DFT results

| Crystal | Space group | System | Functional | Remark | Electron effective mass [m₀] |
|---|---|---|---|---|---|
| Al₂Te₂BrI | P1, no. 1 | - | EV93 | - | 0.42 |
| Cu2ZrS3 | P21/m | - | rVV10 | - | 0.74 |
| Be₃Zn₃Si₅GeAs₁₂ | P1, no. 1 | - | GGA-PBEsol | doubtful | 0.35 |
| Mo₃S₂Se₃Te | Cm, no. 8 | free-standing 2D crystal, 1 layer | HSE06+D3(BJ) | - | 0.47 |
| Li₃AcAsP | C2/m, no. 12 | - | r²SCAN | doubtful | 0.35 |
| ZrPt₄S₅Se₅ | Cm, no. 8 | free-standing 2D crystal, 2 layers | HSE06+D3(BJ) | - | 0.71 |
| LiCu2TaSe2S2 | P2 | - | LDA | doubtful | 0.94 |
| K2HfH2F4 | Amm2 | - | optB86b-vdW | - | 0.99 |
| Ba₃SrZn₃F₁₄ | P31m, no. 157 | - | r²SCAN | - | 0.59 |
| HfSn2S3Se3 | R3 | - | optPBE-vdW | - | 0.49 |
| PbGe₂Br₆ | C2/m, no. 12 | - | HSE | - | 0.41 |
| CaCdI₄ | C2/m, no. 12 | free-standing 2D crystal, 2 layers | r2SCAN+D3(BJ) | - | 0.46 |
| Hg₂Zn₅Cd₃S₂Te₈ | P1, no. 1 | - | r²SCAN | - | 0.09 |
| PdSeO₃ | C2/m, no. 12 | - | HISS | doubtful: differences from other cells or methods may come from unequal k-meshes, smearings or other settings | 1.26 |
| MgHgSi₂P₄ | I4̄, no. 82 | - | mBJ | - | 0.28 |
| Zn₅CdBe₂S₄Te₄ | Cm, no. 8 | - | GGA-PBEsol | - | 0.16 |